Calculations on a freestanding sheet of Bi3SbGa2Te9 (Cm) (1 ML) with r2SCAN+rVV10 (remark: doubtful) yield an electron affinity of 4.63 eV.
Calculations on a silicon-on-oxygen substitution (site 3 of 4) in Sr2GeO4 (P21/c) (on 1 of 16 sublattice sites) with HSE06 hybrid DFT yield a lattice constant a of 5.917 Å, a lattice constant b of 7.720 Å, a lattice constant c of 11.82 Å, a mean distance from the doped site to its nearest neighbour of 1.862 Å and a change in volume per atom of 9.869 %.
With OFR2, we obtain for Bi2AuZr6 (P31m) a density of states within about 0.4 eV of the Fermi level of 0.731 states/eV per atom.
With r2SCAN meta-GGA, we obtain for a chlorine-on-sulfur substitution (next to 5 Pb and 1 Sr) in Pb3SrS4 (Cmmm) (on 1 of 16 sublattice sites) a lattice constant a of 8.479 Å, a lattice constant b of 12.02 Å, a lattice constant c of 4.277 Å, a mean distance from the doped site to its 6 nearest neighbours of 3.146 Å and a change in volume per atom of 1.063 %.
Calculations on RhF3 (Fd-3m) with r2SCAN meta-GGA yield a lattice constant a of 10.27 Å.
Calculations on NiZrGe (10-10) (P63mc) (d_slab = 10.6 Å) with HSEsol yield a calculated band gap of 0.00 eV.
With WC, we obtain for a lead-on-molybdenum substitution in Ni5Mo (F-43m) (on 1 of 4 sublattice sites) (remark: doubtful: it includes the strain energy of another functional's geometry) a substitution energy of 1.08 eV.
Calculations on a rhenium-on-vanadium substitution in scheelite-type VScO4 (I41/a) (on 1 of 8 sublattice sites) with PBEsol+SOC (remark: doubtful: the moment doesn't fit the electron count, so bands are partly filled on this k-mesh) yield a net spin moment of the cell of 1.793 μB, a largest spin moment on one atom of 1.079 μB and a largest orbital moment on one atom, in size of 0.104 μB.
Calculations on Li2BaSiSTeSe2 (Cm) with r2SCAN meta-GGA yield a mean electron mass of 0.42 electron masses.
Calculations on V2ZrB2 (100) (I4/mmm) (d_slab = 10.2 Å) with DFT (PBEsol) yield a density of states within about 0.2 eV of the Fermi level of 0.679 states/eV per atom.
With DFT (PBEsol), we obtain for a lutetium-on-lanthanum substitution in CuPdLaCa (F-43m) (on 1 of 8 sublattice sites) (remark: doubtful) a substitution energy of -0.13 eV.
With MS1, we obtain for a bismuth-on-tellurium substitution in ordered PbSe0.75Te0.25 (P4/mmm) (on 1 of 4 sublattice sites) (remark: doubtful: it includes the strain energy of another functional's geometry) a substitution energy of 1.41 eV.
Calculations on a chlorine-on-sulfur substitution in ordered Mg0.25Hg0.75S (P-43m) (on 1 of 32 sublattice sites) with r2SCAN+D3(BJ)+SOC (remark: doubtful: it includes the strain energy of another functional's geometry) yield a substitution energy of -0.12 eV.
With DFT-LDA, we obtain for a freestanding sheet of Sn3Se3S (P21/m) (layer count 2) an ionization potential of 5.03 eV.
With HSE06 hybrid DFT, we obtain for a sheet of PdGeSe4 an electron affinity of 5.05 eV.
Calculations on a neutral Al-on-Nb antisite in TaNbCu3Al3 (P4mm) (32-atom cell) with HSE06 hybrid DFT yield a density of states within about 0.4 eV of the Fermi level of 0.341 states/eV per atom.